DFT results

Crystal  Space group  Case  Functional  Remark  Result
CrIrNi  -  slab cut parallel to the (010) plane, roughly 8 angstroms thick, using the ordered phase's crystallographic axes, outermost chromium atoms replaced by vanadium  DFT-LDA  -  DOS within ~0.2 eV of EF 0.998 states/eV per atom
CNb2(010) slab  Pnma  film 7.7 angstroms in thickness  r2SCAN+SOC  -  DOS within ~0.2 eV of EF 0.630 states/eV per atom
NiPt2Ru3(010) slab  Cm  film 5.4 angstroms in thickness  HSE03  -  DOS within ~0.2 eV of EF 0.719 states/eV per atom; spin polarization around the Fermi energy 9.37 %; largest atomic spin magnetic moment 1.845 μB
Al5Co4V(101) slab  P4/mmm  film 8.3 angstroms in thickness  DFT (PBEsol)  -  DOS within ~0.2 eV of EF 0.753 states/eV per atom; spin polarization around the Fermi energy -21.96 %; largest atomic spin magnetic moment 1.393 μB
PtRh  P4/nmm  -  rev-vdW-DF2  -  DOS within ~0.2 eV of EF 1.574 states/eV per atom; average band velocity magnitude at EF 3.533 10⁵ m/s
Te2Zr(010) slab  C2/m  film 7.7 angstroms in thickness  DFT (r2SCAN)  -  DOS within ~0.2 eV of EF 0.556 states/eV per atom
C5Ta4W  I4/mmm  -  DFT (r2SCAN)  -  DOS within ~0.2 eV of EF 0.351 states/eV per atom
Rh5Cu  C2/m  -  AM05  -  DOS within ~0.2 eV of EF 1.612 states/eV per atom
AgAlLa4  P4/mmm  -  r2SCAN+SOC  -  DOS within ~0.2 eV of EF 1.127 states/eV per atom
ordered Ta0.1Nb0.9(110) slab  P4/mmm  film 6.9 angstroms in thickness  hybrid DFT (HSE06)  doubtful  DOS within ~0.2 eV of EF 1.011 states/eV per atom
IrMg2Zn2(001) slab  C2/c  film 6.6 angstroms in thickness  DFT (r2SCAN)  doubtful  DOS within ~0.2 eV of EF 0.291 states/eV per atom
Hf4MoPd(110) slab  P4/mmm  film 7.0 angstroms in thickness  DFT (r2SCAN)  -  DOS within ~0.2 eV of EF 0.981 states/eV per atom
TiNiAl2  Cmcm  (001) surface, 9.4 Å film  DFT (r2SCAN)  -  DOS within ~0.2 eV of EF 0.789 states/eV per atom
Al2Au6Cu(001) slab  Fmmm  film 18.6 angstroms in thickness  DFT (r2SCAN)  -  DOS within ~0.2 eV of EF 0.277 states/eV per atom
Hf4MnRh3  P4/mmm  -  DFT (r2SCAN)  -  DOS within ~0.2 eV of EF 0.575 states/eV per atom; VRH shear modulus G 56.66 GPa; aggregate Young's modulus Y (VRH) 154.3 GPa; elastic stiffness constant C11 239.7 GPa; elastic stiffness constant C12 177.2 GPa; elastic stiffness constant C13 136.1 GPa
MgLaYAl  F-43m  -  DFT (r2SCAN)  -  DOS within ~0.2 eV of EF 0.594 states/eV per atom; average band velocity magnitude at EF 3.256 10⁵ m/s
Al3Mn2Ni(110) slab  P4/mmm  film 3.9 angstroms in thickness  DFT (r2SCAN)  doubtful  DOS within ~0.2 eV of EF 0.515 states/eV per atom; spin polarization around the Fermi energy -13.11 %
Ti4Fe  I4/m  (100) surface, 10.6 Å film  HISS  -  DOS within ~0.2 eV of EF 0.702 states/eV per atom
Ag5MgPd6(010) slab  Cmmm  film 18.0 angstroms in thickness  MS0  -  DOS within ~0.2 eV of EF 0.502 states/eV per atom
HfNiRhSn  F-43m  -  hybrid DFT (HSE06)  -  DOS within ~0.2 eV of EF 0.477 states/eV per atom; average band velocity magnitude at EF 4.698 10⁵ m/s
ZrPtSi  P63mc  (10-10) surface, 3.6 Å film  HSE12s  -  DOS within ~0.2 eV of EF 1.001 states/eV per atom
Ba3Cu2O5  -  slab cut parallel to the (010) plane, ca. 8 Å thick, in the ordered crystal's own setting  DFT (r2SCAN)  -  DOS within ~0.2 eV of EF 0.695 states/eV per atom
P2ScZr  R-3m  -  DFT (PBEsol)  -  DOS within ~0.2 eV of EF 0.381 states/eV per atom; average band velocity magnitude at EF 6.263 10⁵ m/s; VRH shear modulus G 75.91 GPa; aggregate Young's modulus Y (VRH) 189.2 GPa; elastic stiffness constant C11 222.1 GPa; elastic stiffness constant C12 62.39 GPa
FeMnTa2  P4/mmm  -  PBEsol+SOC  -  DOS within ~0.2 eV of EF 0.679 states/eV per atom; largest atomic spin magnetic moment 1.027 μB; largest single-atom μ_orb (magnitude) 0.042 μB